At the r2SCAN+rVV10 level, the etch step HF(g) → F (on 1 Zr) + H (on 1 O), with the surface's Zr-F and Zr-F formed, and O-Zr and Zr-F parted (HF splitting its H-F bond, starting over Zr and O) on monoclinic-phase ZrO<sub>2</sub>(-111) after fluorination, 18.0 F·nm⁻² (1.33 nm² cell) (remark: the saddle covers only a later part of the step; the surface is metastable, as it has a lower form; charges from the smooth valence density) shows a Bader charge of the reacting O atom at the transition state of -1.32 e, a Bader charge of the reacting Zr atom at the transition state of 2.78 e, a Bader charge of the reacting F atom at the transition state of -0.70 e and a Bader charge of the reacting H atom at the transition state of 0.69 e.
According to r2SCAN+rVV10, the etch step (*O)SiF3 + Cl(g) → *O• + SiClF3(g) (Cl• breaking the last Si-O back bond, from the Si side; once the site has reacted with 1 HF) on low quartz SiO<sub>2</sub>(0001) with 9.7 F per square nanometre (1.44 nm² cell) has a Bader charge of the reacting O atom at the transition state of -1.10 e, a Bader charge of the reacting Si atom at the transition state of 3.34 e and a Bader charge of the reacting Cl atom at the transition state of -0.68 e.